Simulation summary

* amorphous Si3N4 with 4.3 NH2 and 4.3 NH per nm², reaction Ge2H6 → Ge2H5* + H* (with the H going to the surface's N, opening one of the surface's Si-N bonds), 1.16 nm² cell, gas at 10 Pa: transition-state theory on HSE06-D3(BJ)//r2SCAN+rVV10 (remark: r2SCAN+rVV10 missed its lab check on sticking probabilities; its edge-sharing tetrahedra may be unusually reactive; one patch of a glass that a learned potential made; the slab has a lower form; with estimated vibrations) Arrhenius activation energy of the reaction from the adsorbed state at 250 °C 0.74 eV, log10 of the rate constant from the adsorbed state in s⁻¹ at 250 °C 5.7, log10 of the backward rate constant (s⁻¹) at 250 °C 9.4, log10 of the site-normalised forward rate (s⁻¹) at 250 °C, reverse step neglected -0.7
* clean (100)-oriented TiN surface, reaction [C6H18NSi2]* + MoO2Cl2 → Cl* + [C6H18NSi2]MoO2Cl* at a full inhibitor layer of hexamethyldisilazane (bound by SiMe3(NHSiMe3) → Si2C6H18N* + ½ H2; 1.7 per nm²), 1.78 nm² cell, gas at 10 Pa: transition-state theory on rev-vdW-DF2//r2SCAN+rVV10 (remark: not checked against measurements; a lower path may exist; from a constrained structure, not a true saddle; its electronic state is in doubt; the top may be a constrained point on the way into the layer; with estimated vibrations) Arrhenius activation energy of the reaction from the adsorbed state at 400 °C 3.03 eV, log10 of the rate constant from the adsorbed state in s⁻¹ at 400 °C -9.1, decadic logarithm of the reaction probability per incident molecule at 400 °C -6.2
* amorphous SiO2 surface bearing 4.1 OH groups per nm², reaction O-H* + Zr(NMe2)4 → O-Zr(NMe2)3* + HNMe2 (Zr(NMe2)4 = tetrakis(dimethylamido)zirconium) at a full inhibitor layer of (dimethylamino)trimethylsilane (bound by SiMe3(NMe2) + H* → SiC3H9* + C2H7N; 2.8 per nm²), less one molecule per cell,, 1.45 nm² cell, gas at 10 Pa: transition-state theory on optB88-vdW//r2SCAN+rVV10 (remark: not checked against measurements; from a constrained structure, not a true saddle; one patch of a glass that a learned potential made; the slab has a lower form; with estimated vibrations) Arrhenius activation energy of the reaction from the adsorbed state at 250 °C 0.28 eV, log10 of the rate constant from the adsorbed state in s⁻¹ at 250 °C 7.1, log10 of the backward rate constant (s⁻¹) at 250 °C 1.1, decadic logarithm of the reaction probability per incident molecule at 250 °C -2.9
* clean (0001) surface of ruthenium, reaction Ru(chd)(CO)3 → Ru(chd)(CO)2* + CO* (Ru(chd)(CO)3 = tricarbonyl(1,3-cyclohexadiene)ruthenium) at a full inhibitor layer of 3-hexyne (bound by hexyne → C6H9* + ½ H2; 3.2 per nm²), less one molecule per cell,, 1.57 nm² cell, gas at 10 Pa: transition-state theory on rev-vdW-DF2//r2SCAN+rVV10 (remark: not checked against measurements; from a constrained structure, not a true saddle; other bonds change too; the inhibitors move aside, over an unknown barrier; the rate leaves out the wait in a deeper state, so may be far too fast; the top may be a constrained point on the way into the layer; with estimated vibrations) Arrhenius activation energy of the reaction from the adsorbed state at 250 °C 0.63 eV, log10 of the rate constant from the adsorbed state in s⁻¹ at 250 °C 4.6, log10 of the backward rate constant (s⁻¹) at 250 °C -9.5, decadic logarithm of the reaction probability per incident molecule at 250 °C -9.8
* amorphous HfO2 with 6.7 OH per nm², reaction Hf(NEtMe)4 → HfC12H32N4(H)* (in which the surface's O-H bond parts, with what it took from the surface in brackets; Hf(NEtMe)4 = tetrakis(ethylmethylamido)hafnium) at a full inhibitor layer of bis(dimethylamino)dimethylsilane (bound by SiMe2(NMe2)2 + H* → SiC4H12N* + C2H7N; 1.7 per nm²), 1.19 nm² cell, gas at 10 Pa: transition-state theory on rev-vdW-DF2//r2SCAN+rVV10 (remark: not checked against measurements; one patch of a glass that a learned potential made; with estimated vibrations) Arrhenius activation energy of the reaction from the adsorbed state at 250 °C 0.58 eV, log10 of the rate constant from the adsorbed state in s⁻¹ at 250 °C 5.8, log10 of the site-normalised forward rate (s⁻¹) at 250 °C, reverse step neglected -3.5
* amorphous Al2O3 surface bearing 7.2 OH groups per nm², reaction O-H* + MoO2Cl2 → O-MoO2Cl* + HCl at a full inhibitor layer of bis(dimethylamino)dimethylsilane (bound by SiMe2(NMe2)2 + H* → SiC4H12N* + C2H7N; 1.8 per nm²), 1.11 nm² cell, gas at 10 Pa: transition-state theory on r2SCAN+rVV10 (remark: not checked against measurements; one patch of a glass that a learned potential made; the slab has a lower form; with estimated vibrations) Arrhenius activation energy of the reaction from the adsorbed state at 400 °C 1.18 eV, log10(A / s⁻¹) for the reaction from the adsorbed state at 400 °C 13.2, log10 of the rate constant from the adsorbed state in s⁻¹ at 400 °C 4.4, log10 of the backward rate constant (s⁻¹) at 400 °C 8.7, decadic logarithm of the reaction probability per incident molecule at 400 °C -2.2
* clean (111) surface of copper, reaction Si(nPr)(OMe)3 → C6H15O3Si* + H* (by C-H scission; Si(nPr)(OMe)3 = trimethoxy(propyl)silane), 1.48 nm² cell, gas at 10 Pa: transition-state theory on r2SCAN+rVV10 (remark: this method missed its lab check on sticking probabilities; with estimated vibrations) Arrhenius activation energy of the reaction from the adsorbed state at 250 °C 1.20 eV, log10(A / s⁻¹) for the reaction from the adsorbed state at 250 °C 12.2, log10 of the rate constant from the adsorbed state in s⁻¹ at 250 °C 0.6, log10 of the backward rate constant (s⁻¹) at 250 °C 5.9, decadic logarithm of the reaction probability per incident molecule at 250 °C -6.5
* clean (110) surface of tungsten, reaction Hf(NMe2)4 → C8H23HfN4* + H* (by C-H scission; Hf(NMe2)4 = tetrakis(dimethylamido)hafnium) at a full inhibitor layer of trimethylamine (bound by NMe3 → C3H8N* + ½ H2; 3.4 per nm²), less one molecule per cell,, 1.48 nm² cell, gas at 10 Pa: transition-state theory on optB88-vdW//r2SCAN+rVV10 (remark: not checked against measurements; with estimated vibrations) Arrhenius activation energy of the reaction from the adsorbed state at 250 °C 1.02 eV, log10 of the rate constant from the adsorbed state in s⁻¹ at 250 °C -1.4, log10 of the backward rate constant (s⁻¹) at 250 °C -0.5, decadic logarithm of the reaction probability per incident molecule at 250 °C -11.8
* AlN(0001) with 75% of the surface Al atoms bearing NH2 and 25% bearing NH3, reaction N-H* + Hf(OtBu)4 → N-Hf(OtBu)3* + tBuOH (Hf(OtBu)4 = tetrakis(tert-butoxo)hafnium), 1.00 nm² cell, gas at 10 Pa: transition-state theory on ωB97M-V//r2SCAN+rVV10 (remark: r2SCAN+rVV10 missed its lab check on sticking probabilities; crowded by its periodic images; the polar slab has an unscreened field) Arrhenius activation energy of the reaction from the adsorbed state at 250 °C 0.97 eV, log10 of the rate constant from the adsorbed state in s⁻¹ at 250 °C -1.2, log10 of the backward rate constant (s⁻¹) at 250 °C 12.7, decadic logarithm of the reaction probability per incident molecule at 250 °C -9.2